{"compound": "AcZn3N3", "space_group": "P6_3/m", "method": "HSE06", "net magnetic moment μ [μB/atom]": 0.0}